Computed values

Calculations on the ($\mathrm{Ga_{Al}}$ + $\mathrm{H_{i}}$) complex in sapphire (Al$_{2}$O$_{3}$) (charge +1, C1 symmetry, atom: the defect's H, with 1 O as neighbours) with r2SCAN yield an on-site force constant (stiffest axis, with all other atoms held) of 35.6 eV/Å², an on-site force constant (middle axis, with all other atoms held) of 5.72 eV/Å², an on-site force constant (softest axis, with all other atoms held) of 2.40 eV/Å² and a harmonic zero-point energy with H less that with D of 91 meV.
Calculations on a stack of amorphous ZrO2 between TiN(001) electrodes with 5.2 more O per nm² (interface 1) with PBEsol (remark: one small model of the interface; the same calculation in HSE06 failed its lab check) yield an electron barrier from the Fermi level to the oxide's CBM of 1.55 eV.
Calculations on TiI4 adsorbed on Si0.5Ge0.5(100)-(2×1), with one H on each dimer atom (coverage 0.82 per nm², intact) with r2SCAN+rVV10 (remark: one random arrangement of the alloy) yield a net Bader charge on the adsorbate of 0.01 e and a vacuum level shift on adsorption of -0.01 eV.
With ωB97X-D3(BJ), we obtain for gaseous ZnMe(NEt2) (name: (diethylamido)(methyl)zinc) a Hirshfeld charge on the Zn atom of 0.47 e, a Hirshfeld charge on the methyl ligand of -0.23 e and a Hirshfeld charge on the diethylamido ligand of -0.25 e.
With r2SCAN+rVV10, we obtain for Pca2₁ Hf$_{0.5}$Zr$_{0.5}$O$_{2}$ with 9.38% Pb on cation sites, compensated by vacancies on 4.69% of O sites (σ = 0, single SQS configuration, Zr$_{15}$Hf$_{14}$Pb$_{3}$O$_{61}$) a mean static permittivity (at fixed strain) of 25.3, a static permittivity along the long axis a (at fixed strain) of 22.3, a static permittivity along b (at fixed strain) of 24.4 and a static permittivity along the polar axis c (at fixed strain) of 29.1.
Calculations on the Sr + Nb system (two neutral atoms in free space) (lowest electronic state found, relative to the separated-atom limit) with scalar-relativistic MP2 (remark: not checked against measurements) yield an interaction energy (0.9 Å apart) of 312.9 eV, an interaction energy (1 Å apart) of 201.8 eV, an interaction energy (1.1 Å apart) of 131.7 eV, an interaction energy (1.2 Å apart) of 86.27 eV, an interaction energy (1.3 Å apart) of 56.69 eV and an interaction energy (1.4 Å apart) of 37.28 eV.
Calculations on a single Pt adatom on suspended single-layer 1H-MoS$_{2}$ containing one S vacancy in its upper face, at 6% biaxial tension with HSE06+rVV10 on r2SCAN+rVV10 geometries (remark: the same calculation in r2SCAN+rVV10 missed its lab check) yield a binding energy (at its deepest site, against the free atom, positive if bound) of 5.64 eV and an energy relative to the free atom (at the transition state for passing through) of -4.60 eV.
Calculations on interstitial Cr in diamond cubic Si (space group Fd-3m) (net spin 5 μB at charge +1 and 4 μB at charge 0) with DD-r2SCAN (remark: such values missed their lab check) yield a vertical emission energy if radiative (electron capture at charge +1) of 0.06 eV, a vertical photoionization energy (electron release from charge 0) of 0.11 eV, a vertical emission energy if radiative (hole capture at charge 0) of 1.04 eV and a vertical photoionization energy (hole release from charge +1) of 1.09 eV.